Computed values

Mo in Im$\bar{3}$m, No. 229, ordered alloy with Cu substituting for 1 of 16 Mo atoms, neutral Mo15Cu cell of symmetry Pm-3m
functional: RPBE
mean lattice constant a (of the host's cell): 3.166 Å

Si$_2$H$_6$* dissociation to SiH$_3$SiH$_2$* + H* on the (10$\bar{1}$2) face of Si-terminated NbSi$_2$ carrying 7.8 CH$_3$O per nm², 1.53 nm² cell
functional: RPBE//rev-vdW-DF2
remark: the surface itself rearranges; the barrier may be far too high, as the top wasn't joined to the reactant; no saddle, as the path falls straight to the products
energy of the proposed path's top relative to the gas-phase reactant: 2.21 eV

amorphous 1:1:2 indium-gallium-zinc oxide, O atom (bonded to 2 In and 2 Zn; 3.24 Å from the defect) at an O vacancy (charge 0; the missing O was bonded to 1 In and 2 Zn; nearest metals Zn at 1.6 Å, Zn at 1.6 Å, In at 2.1 Å, Zn at 2.8 Å and In at 3.0 Å)
functional: r2SCAN meta-GGA
remark: such values missed their lab check; a learned potential made the glass
quadrupole coupling C_Q of ¹⁷O: -2.17 MHz
field-gradient asymmetry η: 0.61

alpha-cristobalite SiO$_2$ (101) surface carrying 4.9 × 10¹⁴ single silanols/cm², band of the antisymmetric deformation of CH3 bonded to O (6 modes per cell) at the reacting site after the step Hf-O-H* + Ti(OMe)4 → Hf-O-Ti(OMe)3* + MeOH (earlier: HfCl4 binds at O-H and loses Cl as HCl, then H2O replaces the grafted group's Cl with OH, releasing HCl (three times)), 1.6 nm² cell
functional: rev-vdW-DF2
remark: not checked against measurements; the product may have lower forms
infrared intensity (per cell, field normal to the surface): 8.0 km/mol

the aqueous oxidation of the Si-Si bond of SiH(NH2)2-SiH3 (a cluster model of silicon-rich nitride) by peracetic acid, 3 further explicit waters, etchant at 1 mol/L, multistep oxidation
functional: ωB97M-V/SMD//B3LYP-D4
remark: this method missed its lab check
Gibbs energy barrier at 25 °C (largest rise from the reactants or any minimum reached first): 32.8 kJ/mol
log10 of the Eyring rate per bond in s⁻¹ (25 °C, 1 mol/L of etchant): 7.1
log10 of the second-order Eyring rate constant per bond in L mol⁻¹ s⁻¹ (25 °C, dilute limit): 7.1

conversion of the ring species cyclo[C(CH$_3$)(NCH$_3$)N(CH$_3$)SiH]* to cyclo[C(CH$_3$)(NCH$_3$)N(CH$_3$)Si]* with release of H* onto Co(0001)
functional: optB88-vdW//rev-vdW-DF2
remark: not checked against measurements
reaction energy (each species adsorbed separately): -0.40 eV

amorphous indium-zinc oxide (1:3 In:Zn), O atom (bonded to 2 In and 2 Zn; 3.76 Å from the defect) at interstitial H (charge +1; as a hydroxyl; nearest metals Zn at 2.4 Å, Zn at 2.5 Å, In at 2.6 Å, In at 2.7 Å and In at 2.7 Å)
functional: r2SCAN meta-GGA
remark: such values missed their lab check; a learned potential made the glass
quadrupole coupling C_Q of ¹⁷O: 2.50 MHz
field-gradient asymmetry η: 0.83

amorphous In-Zn oxide (In:Zn = 2:1), In atom (bonded to 5 O; 3.74 Å from the defect) at interstitial H (charge -1; as H on metal; nearest metals Zn at 1.9 Å, In at 2.0 Å, Zn at 2.1 Å, Zn at 2.8 Å and In at 3.3 Å)
functional: HSE06 on r2SCAN geometries
remark: such values missed their lab check, which had only other elements; a learned potential made the glass; usually not the lowest form at this charge
quadrupole coupling C_Q of ¹¹⁵In: 302 MHz

SiH$_2$I$_2$* dissociation to SiH$_2$I* + I* on the (111) face of Si-terminated CoSi$_2$ carrying 3.6 CO per nm², 1.12 nm² cell
functional: harmonic transition-state theory on r2SCAN+rVV10//rev-vdW-DF2
remark: the same calculation in rev-vdW-DF2 missed its lab check on clean surfaces' barriers; any barrier to entering the layer is left out
log10 of the reaction probability per collision from the gas (300 °C, if the layer doesn't block it): -3.6

dissociation of adsorbed SiClI$_2$ into adsorbed SiClI and I on the Si/Ti-terminated Ti$_5$Si$_3$(0001) surface
functional: rev-vdW-DF2
remark: the program warned about an electronic state
Si-I distance in the transition state (breaking bond): 4.02 Å
magnitude of the transition state's imaginary frequency (rigid slab): 21 cm-1
net Bader charge on the adsorbate in the transition state: -1.36 e
zero-point correction to the forward barrier: -0.01 eV

cubic zinc-blende Al$_{0.67}$Sc$_{0.33}$N with 8.33% of the cations substituted by Mg and 8.33% by Si, stress-free, one quasi-random Al24Sc16Si4Mg4N48 cell
functional: r2SCAN+rVV10
remark: not checked against measurements
lattice constant a: 4.538 Å

bare Ni(111) surface, ordered monolayer of the phosphonic acid C6H7O3P (R-PO(OH)2 → RPO3* + H2, R = phenyl)
functional: r2SCAN+rVV10 on rev-vdW-DF2 geometries
remark: not checked against measurements; a small difference, which magnifies errors
reaction energy per added molecule (on going from 3.21 to 3.85 per nm², negative if favourable): -2.2 eV
reaction energy per added molecule (on going from 3.85 to 4.81 per nm², negative if favourable): -1.6 eV

am-In$_2$O$_3$, O atom (bonded to 3 In; 3.09 Å from the defect) at an O vacancy (charge 0; the missing O was bonded to 4 In; nearest metals In at 2.0 Å, In at 2.2 Å, In at 2.5 Å, In at 2.5 Å and In at 3.4 Å)
functional: HSE06 on r2SCAN geometries
remark: such values missed their lab check; a learned potential made the glass; it may ionize in a larger cell
quadrupole coupling C_Q of ¹⁷O: 5.81 MHz

bare Cu(111), In atom (bonded to 3 Cl, and to 3 Cu of the surface) of intact adsorbed InCl3, coverage 1.14 per nm²
functional: RPBE ΔSCF on r2SCAN+rVV10 geometries
remark: its lab check passed, but had no case like this; its calibration, in a metal, may not carry over; at best metastable, as a reacted form is lower
core-level In 3d5/2 binding energy (from the Fermi level, calibrated to one measured line): 444.26 eV

ferroelectric orthorhombic HfO$_2$, $\mathrm{La_{Hf}}$–$\mathrm{Ta_{Hf}}$ complex, charge +1, spin 1/2, about C1 symmetry, nucleus: Hf with 7 O at 2.03 to 2.28 Å, 4.0 Å from the atom with the most spin
functional: DD-PBE0 on HSE06 geometries
remark: a lower, rearranged state exists; the electron may be partly the host's own
net spin on the atom (in its Voronoi cell): 0.007 electrons

ligand dissociation step Ir(hfac)(CO)$_2$(a) → Ir(CO)$_2$(a) + hfac(a) at the (100) face of Ir, hfac: hexafluoroacetylacetonate
functional: rev-vdW-DF2
remark: this method missed its lab check; the barrier may be too low, as DFT didn't follow the whole path; it probably has a faster way to split
activation barrier from the adsorbed reactant: 1.00 eV
energy of the transition state relative to the gas-phase reactant: -2.51 eV

RuO2 in P42/mnm, He trapped at a vacancy of O, He next to 3 Ru and 1 O
functional: PBEsol on rescaled r2SCAN geometries
remark: not checked against measurements; run without spin, though r2SCAN would give the crystal moments; it has a very soft mode at the vacancy, so its vibrations are rough
binding energy of interstitial He to the vacancy (positive if they attract, with zero-point energy from r2SCAN): 1.21 eV

PtAl2 in Fm-3m, free-standing 1.46 nm thick (110) film, 7 atomic layers
functional: r2SCAN meta-GGA
remark: not checked against measurements
excess energy over the bulk crystal (0 K): 0.220 eV/atom
excess energy per nominal surface area (0 K): 1.50 J/m²

N vacancy with added O near the interface of SiO2 on Si3N4 (model 2), 0.0 Å into the amorphous Si3N4 from interface 1
functional: r2SCAN meta-GGA
remark: one site in one model; shallow levels aren't counted
stable charge with the Fermi level at the VBM of amorphous Si3N4: 1 e
stable charge with the Fermi level at the CBM of amorphous Si3N4: -1 e

the reaction AlH(CH3)Cl* → AlHCl* + CH3* on Al-terminated NiAl(100)
functional: RPBE//rev-vdW-DF2
activation barrier from the adsorbed reactant: 0.48 eV
energy of the transition state relative to the gas-phase reactant: -1.38 eV

Pd$_2$Al$_3$ in P$\bar{3}$m1, No. 164, D513 structure, in shear on (11-20) along [0001], other stresses relaxed
functional: r2SCAN meta-GGA
remark: the indices depend on the axes' setting, which may be turned 180° about c from the usual one
distance between the Al-Al neighbours that the load stretches most (at 17.5% shear strain): 3.329 Å
distance between the Al-Al neighbours that the load stretches most (at 18.4% shear strain): 3.388 Å
distance between the Al-Al neighbours that the load stretches most (at 19.2% shear strain): 3.519 Å
distance between the Al-Al neighbours that the load stretches most (at 21% shear strain): 4.009 Å

wurtzite AlN in P6$_3$mc, No. 186, $\mathrm{Zr_{Al}}$–$\mathrm{V_{Al}}$ complex, charge 0, spin 1, about Cs symmetry, nucleus: Zr with 5 N at 1.95 to 2.57 Å, part of the defect, 4.27 Å from the atom with the most spin
functional: r2SCAN on HSE06 geometries
remark: the isotropic part is numerically unsure by about 3 MHz; the isotropic part lacks core polarization; in a test radical the isotropic part was over 25% off the all-electron value
isotropic ⁹¹Zr hyperfine coupling a: 0.61 MHz

the reaction BHF2* → BF2* + H* on Rh(100)
functional: r2SCAN+rVV10//rev-vdW-DF2
remark: the same calculation in rev-vdW-DF2 missed its lab check; no saddle was found on the path
energy of the proposed path's top above the adsorbed reactant: 0.00 eV
energy of the proposed path's top relative to the gas-phase reactant: -0.14 eV

Ta in Im$\bar{3}$m, No. 229, point defect $\mathrm{S_{Ta}}$
functional: DFT (PBEsol)
remark: this method missed its lab check
relaxation volume: -1.7 Å³
slope of the formation energy with tensile biaxial strain in the (110) plane (minimum over orientations): 14 meV/%
slope of the formation energy with tensile biaxial strain in the (110) plane (maximum over orientations): 24 meV/%
slope of the formation energy with tensile strain under uniaxial stress along [100] (minimum over orientations): -3 meV/%
slope of the formation energy with tensile strain under uniaxial stress along [100] (maximum over orientations): 10 meV/%

ScAl in Pm-3m, Si on Sc's site, rich limits set by the pure elements or spontaneous vacancies, ignoring other compounds
functional: PBEsol on r2SCAN geometries
remark: not checked against measurements; may not be converged with the cell's size
solution energy (Sc-rich, Si from bulk Si): 1.33 eV
solution energy (Al-rich, Si from bulk Si): 0.40 eV

orthorhombic (Pca2_1) Hf$_{0.5}$Zr$_{0.5}$O$_2$(001) ferroelectric capacitor with W(110) electrodes at zero bias, 8 cation planes thick, ordered alloy, bcc W strained to fit the film, abrupt single-domain model, polarization counted from cubic fluorite, with Nb in place of all the outermost cations and 1/2 O added for each outermost cation at its top interface, polarized away from the top interface
functional: PBEsol on r2SCAN+rVV10 geometries
remark: not checked against measurements
shift of the top interface's electron barrier from the stoichiometric interface's: 0.16 eV

O vacancy in the interfacial region between Al$_2$O$_3$ and the As-terminated In$_{0.5}$Ga$_{0.5}$As(001) substrate, 1.8 Å into the amorphous Al2O3 from interface 1, the upper As-terminated (001) face of In0.5Ga0.5As against Al2O3, at a site bonded to 4 Al, Fermi level at the VBM of In0.5Ga0.5As, against O2 molecules
functional: r2SCAN meta-GGA
remark: one site in one model; the carrier is trapped on other atoms nearby; not checked against measurements
formation energy (charge +1): 6.94 eV

Na$_2$Si$_2$O$_5$ in non-crystalline form, one He atom, at one cell's lowest site, centred 2.87 Å from the nearest atom of the undisturbed glass, closest contact He to Na 2.87 Å, at rest
functional: r2SCAN+rVV10
remark: a learned potential made the glass
harmonic wavenumber of the guest with the glass held still (highest mode): 110 cm-1
harmonic wavenumber of the guest with the glass held still (2nd highest mode): 80 cm-1

an antiparallel bilayer of CdI2 sliding from AbC AcB to AbC BaC stacking, sites lettered from the bottom, anions in capitals
functional: rev-vdW-DF2
remark: the same calculation in r2SCAN+rVV10 missed its lab check; sensitive to the choice of valence shells
width of a shear domain wall (Frenkel-Kontorova model): 2.78 nm

clean Pd(111) surface, N atom (bonded to 2 C and Hf, and to Pd of the surface; one of 2 alike) of intact adsorbed Hf(NMe2)4, coverage 0.95 per nm²
functional: RPBE ΔSCF on r2SCAN+rVV10 geometries
remark: its lab check passed, but had no case like this
core-level N 1s binding energy (from the Fermi level, calibrated to one measured line): 397.77 eV

rutile (TiO$_2$), point defect $\mathrm{Au_{Ti}}$, net spin 1 μB at charge -2 and 0 μB at charge -3, in a metastable form at charge -2
functional: HISS
remark: depends on the cell's size; a lower state was found; such values missed their lab check
relaxation energy (charge -2, from the geometry of charge -3): 0.86 eV
Huang Rhys factor (charge -2, from the geometry of charge -3): 17
effective phonon energy (charge -2, along the -2/-3 configuration coordinate): 43 meV
relaxation energy (charge -3, from the geometry of charge -2): 0.80 eV
Huang Rhys factor (charge -3, from the geometry of charge -2): 17
effective phonon energy (charge -3, along the -2/-3 configuration coordinate): 37 meV

Nb$_2$N in P$\bar{3}$1m, No. 162, point defect $\mathrm{F_{i}}$, another low site, F next to 6 Nb and 2 N, 2.17 Å from the nearest ideal Nb site
functional: r2SCAN meta-GGA
vibrational energy ħω of F in the fixed host (lowest of three modes): 26 meV
vibrational energy ħω of F in the fixed host (middle of three modes): 26 meV
vibrational energy ħω of F in the fixed host (highest of three modes): 45 meV